formula; space group; system; functional; remark; result; experiment
tantalum ruthenium silicide TaRu5Si4; P4/mmm; (110) surface plane, d_slab = 8.2 Å; HISS; -; calculated band gap 0.00 eV; -
Mg2SiO4; Fd-3m; Cu substituting for Si, 1 in 8; mBEEF; -; "calculated widest gap near the Fermi level 5.059 eV; calculated gap between filled and empty levels 0.646 eV"; undoped Mg2SiO4 (forsterite, Pnma): band gap = 8.4 eV (single crystal)
Hg6TeSSe4; Cm; -; r2SCAN0; -; calculated band gap 0.51 eV; -
BaSbAsP; C2; -; vdW-DF3-opt2; -; calculated band gap 0.00 eV; -
europium platinum germanide EuPtGe3; I4mm; (100) surface plane, d_slab = 6.7 Å; DFT-HSE06; -; calculated band gap 0.00 eV; -
titanium chromium nitride Ti5Cr3N8; P4mm; -; vdW-DF2; -; "density of states within about 0.4 eV of the Fermi level 0.417 states/eV per atom; spin polarisation near the Fermi level -0.07 %; largest spin moment on one atom 2.333 μB"; -
CrFe4Rh intermetallic; F-43m; neutral Fe-on-Rh antisite (Fe_Rh), 24-site supercell; DFT (LDA); doubtful; "density of states within about 0.4 eV of the Fermi level 1.182 states/eV per atom; spin polarisation near the Fermi level 8.26 %; net spin moment of the cell 21.34 μB; largest spin moment on one atom 2.468 μB"; -
K3NbSe2Te2; Fmm2; As replacing Te (As_Te), substitution level 1/8; DFT-r2SCAN; -; "calculated widest gap near the Fermi level 0.969 eV; calculated gap between filled and empty levels 0.329 eV"; -